Task: estimate the r²SCAN on HSE06 geometries result for S on Si's site next to interstitial C in diamond cubic Si [Fd-3m] (charge +1, spin 1/2, about Cs symmetry, nucleus: S with 1 C at 1.74 Å and 2 Si at 2.26 Å, part of the defect, 1.74 Å from the atom with the most spin) (remark: the isotropic part lacks core polarization).
Answer: ³³S hfcc a_iso -2.85 MHz and ³³S axial hyperfine coupling constant b (where A∥ = a + 2b) -0.56 MHz

Task: estimate the r2SCAN result for Cr on Hf's site in HfZrO4 [Cmmm].
Answer: QTAIM charge of the Cr atom with the defect in the +2 charge state 2.30 e, QTAIM charge of the Cr atom with the defect in the +1 charge state 2.21 e, QTAIM charge of the Cr atom with the defect in the 0 charge state 2.11 e, QTAIM charge of the Cr atom with the defect in the -1 charge state 1.91 e, QTAIM charge of the Cr atom with the defect in the -2 charge state 1.58 e and QTAIM charge of the Cr atom with the defect in the -3 charge state 1.45 e

Q: What does a mean-field microkinetic model on optB88-vdW//rev-vdW-DF2 (worse than guessing on published processes) give for thermal ALD, film: CoAl, starting surface: CoAl(110), mixed Al/Co termination, pulse sequence: CoH(PF₃)₄, AlI₃, H₂ (doses: 10 Pa for 2 s then 100 Pa for 10 s then 100 Pa for 10 s, with 5 s purges) (remark: this model missed its lab check; growth from the precursor alone may be false; no growth of CoAl, with solid Co2P favoured; that may be false, as this functional puts deposition too far uphill; not yet steady)?
A: The net Al loading per cycle at T = 200 °C is 0.00 atoms/nm², the net Co loading per cycle at T = 200 °C is 0.0094 atoms/nm², the net Al loading per cycle at T = 300 °C is 0.079 atoms/nm² and the net Co loading per cycle at T = 300 °C is 0.048 atoms/nm².

Q: What does r²SCAN+rVV10 give for (Ca, Ti)-codoped w-Al₀.₆₇Sc₀.₃₃N with Ca on 4.17% and Ti on 4.17% of cation sites (zero external stress, random alloy modelled by one Al₂₈Sc₁₆Ti₂Ca₂N₄₈ SQS)?
A: The mass density is 3.400 g/cm3, the effective polar phonon frequency for E ⊥ c is 595 1/cm and the effective frequency of polar phonons polarised along c is 479 1/cm.

Task: estimate the PBE0-D3(BJ) on r²SCAN+rVV10 geometries result for the reaction Si-Si + H2O → Si-OH + H-Si of one molecule with one Si-Si bond in hydrogenated amorphous silicon, with 10% H (modelled as H12Si108) (at one 2.35 Å bond picked as typical, with the attacked Si bonded to 4 Si, and the leaving Si to 4 Si at angles of 98°, 100° and 102° to the bond) (remark: barely checked against measurements; a learned potential made the glass; other bonds change too; some cells of the glass have a lower form; probably about 0.2 eV too low, to judge by coupled cluster on molecules; the highest of 3 saddles).
Answer: energy of the activated complex relative to the free gas and the bare glass 2.09 eV

Q: What does transition-state theory on optB88-vdW//r²SCAN+rVV10 give for the reaction MoOF4 → MoOF3* + F* at a full inhibitor layer of butanethiol (bound by BuSH → C4H9S* + ½ H2; 5.9 per nm²) on bare Mo(110) (1.54 nm² cell, gas at 10 Pa) (remark: not checked against measurements; from a constrained structure, not a true saddle; its electronic state is in doubt; the adsorbed precursor is ionized, so this holds only at about one per cell; the inhibitors move aside, over an unknown barrier; the product can fall back, so it assumes a further step that takes 1 s; the top may be a constrained point on the way into the layer; with estimated vibrations)?
A: The log10 of the net turnover frequency in s⁻¹ at 250 °C, neglecting competing reactions is -6.6, the log10 of the net turnover frequency in s⁻¹ at 400 °C, neglecting competing reactions is -5.3 and the log10 of the net turnover frequency in s⁻¹ at 550 °C, neglecting competing reactions is -6.4.

Task: estimate the PBEsol result for substitutional Mo in fcc copper (remark: this method missed its lab check).
Answer: principal value of the isotropic elastic dipole tensor, P (positive = expansive) 5.7 eV

Task: estimate the r2SCAN result for an O atom (bonded to 1 In, 1 Ga and 2 Zn; 3.46 Å from the defect) at an O vacancy (charge 0; the missing O was bonded to 2 Ga and 1 Zn; nearest metals Ga at 1.3 Å, Ga at 1.7 Å, Zn at 2.3 Å, Ga at 3.1 Å and Zn at 3.1 Å) in amorphous mixed oxide of indium, gallium and zinc in the atomic proportions 1:3:6 (remark: not checked against measurements; a learned potential made the glass; with the core hole its sign may differ).
Answer: O 1s binding energy shift in the initial-state approximation, relative to the O mean in the pristine film 0.27 eV and O 1s binding energy shift without final-state effects, relative to the same atom in the absence of the defect -0.10 eV